At the r2SCAN meta-GGA level, F_i in ZnSe (in the lowest form on its migration path) (remark: not checked against measurements) shows a diagonal component of the isotropic elastic dipole tensor, P_11 = P_22 = P_33 (charge state -1, E_F at VBM, positive for lattice expansion) of 2.1 eV.